First-principles data

Crystal	Case	Theory	Remark	Result
Si dangling bond (three Si back bonds) near the interface of Al2O3/SiO2/Si(001)	0.7 Å into the Si from interface 4, the lower (001) face of Si against SiO2	DFT-HSE06	one site in one model	total spin magnetization in charge state +1 0.00 Bohr magnetons; shortest bond distance from the Si atom, to a neighboring Si, charge state +1 2.282 Å; IAO-based partial atomic charge on Si at total charge +1 0.21 e
interstitial H near the interface of SiO2 on Si(001) under 1.5% biaxial tension	0.4 Å into the amorphous SiO2 from interface 1, bonded to 1 Si at charge +1, bonded to 1 H at charge -1	DFT-HSE06	one site in one model	total spin magnetization in charge state +1 0.00 Bohr magnetons; nearest-neighbor distance of the H atom, to Si, charge state +1 1.466 Å; IAO-based partial atomic charge on H at total charge +1 -0.11 e